First-principles data

formula	case	functional	remark	screening function φ(0.35 Å)	screening function φ(0.4 Å)	screening function φ(0.45 Å)	screening function φ(0.5 Å)
an isolated pair of neutral He and Pt atoms	lowest electronic state found, the interaction energy over the bare nuclei's repulsion	scalar-relativistic r2SCAN	not checked against measurements	0.109	0.0879	0.0708	0.0571